Computed values

Task: estimate the r²SCAN result for a P interstitial (P_i) in trigonal Ta2N (ditantalum nitride) (P-31m, trigonal) (P kicks out one N and occupies its site, PH3 and H2 partial pressures of 1 bar each, neglecting compound formation) (remark: not checked against measurements; the lowest interstitial has a host atom off its site, which may take a high barrier to reach; in the undisturbed crystal it would dissolve less, bind to vacancies more strongly and perhaps move faster).
Answer: log10 of the solubility in P atoms per host atom (100 °C) -30.3, log10 of the solubility in P atoms per host atom (400 °C) -16.6 and log10 of the solubility in P atoms per host atom (800 °C) -10.1

Q: What does PBEsol on rescaled r2SCAN geometries give for interstitial P in Ni2Si (Pnma) (P takes a site of Si and pushes that atom out, under 1 bar of P2, if no compound forms) (remark: not checked against measurements; the lowest interstitial has a host atom off its site, which may take a high barrier to reach; in the undisturbed crystal it would dissolve less, bind to vacancies more strongly and perhaps move faster)?
A: The log10 of the solubility in P atoms per host atom (100 °C) is -32.5, the log10 of the solubility in P atoms per host atom (400 °C) is -20.4 and the log10 of the solubility in P atoms per host atom (800 °C) is -14.7.

Q: What does PBEsol on rescaled r2SCAN geometries give for P bound to a monovacancy in cubic Ta (tantalum) (Im-3m, cubic) (equilibrium vacancies, 1 bar P2, compound formation excluded) (remark: not checked against measurements; beyond the dilute limit, so only a formal value)?
A: The log10 of the solubility in P atoms per host atom (100 °C) is 18.2, the log10 of the solubility in P atoms per host atom (400 °C) is 8.5 and the log10 of the solubility in P atoms per host atom (800 °C) is 4.0.